Computed values

Q: What does r²SCAN give for a (0001)-oriented surface of ScHfB4 (P6/mmm, No. 191)?
A: The workfunction is 3.15 eV.

Task: estimate the HSE06 result for germanium monosulfide (R-3m, No. 166).
Answer: computed electronic band gap 0.41 eV
In experiments on GeS (Pnma), the band gap is 1.8 eV (300 K).

Q: What does HSE06 give for Sr2MnWO6 (P2_1/c, No. 14)?
A: The computed electronic band gap is 2.92 eV.

Task: estimate the r²SCAN+U+rVV10 result for Ca2FeTaO6 (R3).
Answer: bulk modulus 169 GPa

Q: What does r²SCAN give for LaFe6Pt2TlSb24 (R-3)?
A: The average volume per atom is 23.0 Å3/atom.

Task: estimate the r²SCAN result for the (110) surface of Ni3CdZn2Al12 (I4/mcm) (no spin).
Answer: γ_surf 1.13 J/m²

Task: estimate the HSE06 result for BiSbC3H6Te2Cl2 (Pm, No. 6).
Answer: computed E_g (direct) 1.53 eV

Task: estimate the r²SCAN result for Bi2GaO5 (Cmc21) (wavelength: 555, thickness: 200).
Answer: power reflection coefficient at 555 nm 13 %, LSPR quality factor −ε′/ε″ (λ = 555 nm) 0.00, color coordinate L* 43, color coordinate a* 5, b* (yellowness/blueness) -4 and CIE 1976 a,b chroma 7

Q: What does r²SCAN with the gap of HSE06, with independent particles give for Sr2Ca2As2O (I4/mmm, No. 139)?
A: The extinction coefficient k of the film at 248 nm is 1.39 and the index of refraction of the film at 248 nm is 2.24.

Q: What does r²SCAN give for Pt4IrSe4 (P2_1/c, No. 14)?
A: The magnetic moment per atom is 0.00 μ_B/atom.

Task: estimate the r²SCAN result for CePd6O8 (Pm-3, No. 200).
Answer: modulus of elasticity in shear 45 GPa and elastic modulus (E) 124 GPa

Q: What does r²SCAN give for W2Tc5Ge2 (I4/mmm, No. 139)?
A: The ΔE_f is -0.07 eV/atom.

Task: estimate the HSE06 result for monoclinic BaCO3 (P21/m).
Answer: ε_inf 2.56, lowest optical phonon frequency at Γ 64 cm^-1 and maximum zone-center phonon frequency with LO-TO splitting 1570 cm^-1

Task: estimate the Boltzmann equation in r²SCAN result for MgZnO2 (R-3m, No. 166) (temperature: 300, grain: 20).
Answer: average lattice thermal conductivity at 300 K from the Boltzmann transport equation with r2SCAN 11.52 W/(m·K), r2SCAN BTE phonon thermal conductivity κ_ph in the direction of poorest heat conduction at 300 K 9.97 W/(m·K), κ_L anisotropy (max/min) at 300 K from the r²SCAN phonon BTE 1.23, r2SCAN BTE mode-averaged phonon linewidth normalized by frequency at 300 K 2.80 %, coherence fraction κ_C/(κ_P + κ_C) at 300 K from r2SCAN BTE calculations 4.00 % and lattice thermal conductivity κ_L at 300 K with 20 nm grains (r2SCAN) 6.00 W/(m·K)

Q: What does r²SCAN give for Ti4Pt4AlGe3 (P-43m)?
A: The largest local moment is 0.22 μ_B, the net magnetization is 0.04 T and the magnitude of the spin polarization at the Fermi level is 0.00 %.

Q: What does r²SCAN give for AgScTe2 (R-3m, No. 166)?
A: The average volume per atom is 26.9 Å3/atom.

Task: estimate the HSE06 result for GaGeCN (P3m1, No. 156).
Answer: computed electronic band gap 3.09 eV

Q: What does the bands' velocities (r²SCAN, with PBEsol's spin-orbit correction) give for Y3Pd7Au2 (P4/mmm) (spin-orbit: if heavy)?
A: The plasma energy ħω_p (r2SCAN) is 3.46 eV.

Task: estimate the r²SCAN result for CaLu3AlSiO9 (P21/c).
Answer: bulk modulus 141 GPa

Task: estimate the r²SCAN result for a (21-30)-oriented surface of Sc3SiN2 (P6_3/mmc, No. 194).
Answer: workfunction 2.39 eV

Task: estimate the HSE06, on the structure from r²SCAN+U result for MoPO4 (Cmcm, No. 63).
Answer: ε_inf 3.51

Task: estimate the DD-r²SCANH with spin-orbit coupling result for Si3As2S3 (Imm2, No. 44).
Answer: offset of the lowest direct gap above the band gap computed with DD-r²SCANH 0.00 eV

Q: What does HSE06 give for Gd3BiO3 (C2/m, No. 12)?
A: The computed electronic band gap is 0.82 eV.

Task: estimate the r²SCAN result for La3MgSb5 (P6_3/mcm, No. 193).
Answer: ΔE_f -1.05 eV/atom